## low quartz (silicon dioxide), Zr_Si–Li_i pair, M_tot = 0 μ_B at q = +1, M_tot = 1 μ_B at q = 0
HISS results
remark: such values missed their lab check
E(q = +1, Req of q = 0) − E(q = +1, Req of q = +1): 1.32 eV
Huang–Rhys factor S for relaxation in charge state +1 from the geometry of charge state 0: 35
effective phonon energy at charge +1, +1/0 configuration coordinate: 31 meV
E(q = 0, Req of q = +1) − E(q = 0, Req of q = 0): 1.34 eV
Huang–Rhys factor S for relaxation in charge state 0 from the geometry of charge state +1: 34
effective phonon energy at charge 0, +1/0 configuration coordinate: 32 meV

## A-type lanthana, Co_La center, total spin moment of 3 μB in the -1 charge state and 2 μB in the -2 charge state, with a metastable structure in the -1 charge state
DD-r2SCAN results
remark: it has rearranged away from the named sites; from an extrapolated curve; such values missed their lab check
E(q = -2, Req of q = -1) − E(q = -2, Req of q = -2): 1.59 eV

## hexagonal gallium(III) nitride, Fe_Ga–V_Ga pair, total spin moment of 6 μB in the -2 charge state and 5 μB in the -3 charge state, with a metastable structure in the -3 charge state
DD-r2SCAN results
remark: the spin is unsure; such values missed their lab check
E(q = -2, Req of q = -3) − E(q = -2, Req of q = -2): 0.61 eV
Huang–Rhys factor S for relaxation in charge state -2 from the geometry of charge state -3: 14
effective phonon energy at charge -2, -2/-3 configuration coordinate: 38 meV
E(q = -3, Req of q = -2) − E(q = -3, Req of q = -3): 0.68 eV
Huang–Rhys factor S for relaxation in charge state -3 from the geometry of charge state -2: 14
effective phonon energy at charge -3, -2/-3 configuration coordinate: 41 meV

## anatase titania, Al_Ti center, M_tot = 1 μ_B at q = 0, M_tot = 0 μ_B at q = -1
hybrid DFT (HSE06) results
remark: the same atoms are lower as another defect; from an extrapolated curve; such values missed their lab check
E(q = 0, Req of q = -1) − E(q = 0, Req of q = 0): 1.15 eV
Huang–Rhys factor S for relaxation in charge state 0 from the geometry of charge state -1: 24

## zinc-blende SiGe, H_i–O_i pair, chemically ordered alloy, total spin moment of 1 μ_B in the 0 charge state and 0 μ_B in the -1 charge state
hybrid DFT (HSE06) results
remark: one charge is never the lowest (negative U); such values missed their lab check
E(q = 0, Req of q = -1) − E(q = 0, Req of q = 0): 0.35 eV
Huang–Rhys factor S for relaxation in charge state 0 from the geometry of charge state -1: 21
effective phonon energy at charge 0, 0/-1 configuration coordinate: 16 meV
E(q = -1, Req of q = 0) − E(q = -1, Req of q = -1): 0.48 eV
Huang–Rhys factor S for relaxation in charge state -1 from the geometry of charge state 0: 20
effective phonon energy at charge -1, 0/-1 configuration coordinate: 24 meV

## diamond cubic Si (Fd-3m), interstitial C, net spin 1 μB at charge +1 and 0 μB at charge 0
hybrid DFT (HSE06) results
remark: such values missed their lab check
E(q = +1, Req of q = 0) − E(q = +1, Req of q = +1): 0.10 eV
Huang–Rhys factor S for relaxation in charge state +1 from the geometry of charge state 0: 3.2
effective phonon energy at charge +1, +1/0 configuration coordinate: 33 meV
E(q = 0, Req of q = +1) − E(q = 0, Req of q = 0): 0.11 eV
Huang–Rhys factor S for relaxation in charge state 0 from the geometry of charge state +1: 3.1
effective phonon energy at charge 0, +1/0 configuration coordinate: 35 meV

## rutile germania, Hg_Ge center, M_tot = 0 μ_B at q = +2, M_tot = 1 μ_B at q = +1
HISS results
remark: such values missed their lab check
E(q = +2, Req of q = +1) − E(q = +2, Req of q = +2): 0.93 eV
Huang–Rhys factor S for relaxation in charge state +2 from the geometry of charge state +1: 13
effective phonon energy at charge +2, +2/+1 configuration coordinate: 63 meV
E(q = +1, Req of q = +2) − E(q = +1, Req of q = +1): 1.06 eV
Huang–Rhys factor S for relaxation in charge state +1 from the geometry of charge state +2: 15
effective phonon energy at charge +1, +2/+1 configuration coordinate: 65 meV

## cubic gallium(III) arsenide, Os_Ga center, M_tot = 0 μ_B at q = +1, M_tot = 1 μ_B at q = 0
HISS results
remark: such values missed their lab check
E(q = +1, Req of q = 0) − E(q = +1, Req of q = +1): 0.18 eV
Huang–Rhys factor S for relaxation in charge state +1 from the geometry of charge state 0: 12
effective phonon energy at charge +1, +1/0 configuration coordinate: 14 meV
E(q = 0, Req of q = +1) − E(q = 0, Req of q = 0): 0.18 eV
Huang–Rhys factor S for relaxation in charge state 0 from the geometry of charge state +1: 12
effective phonon energy at charge 0, +1/0 configuration coordinate: 15 meV

## 3C-SiC (F-43m), Al on Si's site, net spin 1 μB at charge 0 and 0 μB at charge -1
HISS results
remark: from an extrapolated curve; such values missed their lab check
E(q = 0, Req of q = -1) − E(q = 0, Req of q = 0): 0.41 eV
Huang–Rhys factor S for relaxation in charge state 0 from the geometry of charge state -1: 6.5